formula & case & theory & remark & result \\
\hline
H–Si(100)(2×1) with one Si–H bond per dimer atom & band of the symmetric C-H stretch of CH3 bonded to N (3 modes per cell) at the reacting site after the step Si-H* + Hf(NEtMe)4 → Si-Hf(NEtMe)3* + HNEtMe, 1.2 nm² cell & DFT (PBEsol) & not checked against measurements; the product may have lower forms; rough, from few k-points & IR intensity per cell summed over both in-plane directions 210 km/mol \\
(101)-oriented alpha-cristobalite SiO$_2$ with 4.9 Q3 Si-OH surface sites per nm² & band of the O-H stretch of weakly hydrogen-bonded OH bonded to Hf and Si (one mode per cell) at the reacting site after the step Hf-O-H* + HfCl4 → Hf-O-HfCl3* + HCl (earlier: HfCl4 binds at O-H and loses Cl as HCl, then H2O replaces the grafted group's Cl with OH, releasing HCl (three times)), 1.6 nm² cell & DFT (PBEsol) & not checked against measurements; the product may have lower forms; rough, from few k-points & IR intensity per cell summed over both in-plane directions 380 km/mol \\
hydroxylated wurtzite ZnO(0001) surface at a bridging OH coverage of 5.6 nm⁻² & band of the antisymmetric Mo-O stretch of O bonded to Mo and Zn (one mode per cell) at the reacting site after the step O-H* + MoO2Cl2 → O-MoO2Cl* + HCl, 1.1 nm² cell & DFT (PBEsol) & not checked against measurements; the slab has an unscreened polarization field; the product may have lower forms; rough, from few k-points & IR intensity per cell summed over both in-plane directions 620 km/mol \\
hydroxyl-terminated monoclinic HfO$_2$($\bar{1}$11) with 2.3 terminal and 2.3 bridged OH per nm² & band of the C-C stretch of CH bonded to two C (mixed with the bend of CH bonded to two C; skeletal bend at CH bonded to two C; the 3rd highest in wavenumber of 3 such; one mode per cell) at the reacting site after the step OH* + aniline → NHPh* + H2O, 1.3 nm² cell & r2SCAN+rVV10 & not checked against measurements; the product may have lower forms & integrated IR absorption intensity per cell, polarised along the surface normal 0.6 km/mol \\
β-Si$_3$N$_4$(0001) surface terminated with 6.0 OH and 6.0 NH per nm² & band of the Si-O stretch of OH bonded to Si (mixed with the antisymmetric Si-N stretch of NH bonded to two Si; motion of the slab's own bonds; 15 modes per cell), 1.5 nm² cell & r2SCAN+rVV10 & not checked against measurements & integrated IR absorption intensity per cell, polarised along the surface normal 330 km/mol \\
AlN(10-10), with one NH2 on each top Al and one H on each top N & band of the bend of NH bonded to three Al (the lower in wavenumber of 2 such; 2 modes per cell) at the reacting site before the step N-H* + SiMe3(NMe2) → N-SiMe3* + HNMe2, 0.9 nm² cell & DFT (PBEsol) & not checked against measurements & integrated IR absorption intensity per cell, polarised along the surface normal 0.0 km/mol \\
hydroxylated (0001) surface of α-Al$_2$O$_3$ at a bridging OH coverage of 15.3 nm⁻² & band of the O-H stretch of OH bonded to two Al (the higher in wavenumber of 2 such; 3 modes per cell) at the reacting site before the step O-H* + SiMe3Cl → O-SiMe3* + HCl, 1.4 nm² cell & DFT (PBEsol) & not checked against measurements; rough, from few k-points & IR intensity per cell summed over both in-plane directions 14 km/mol \\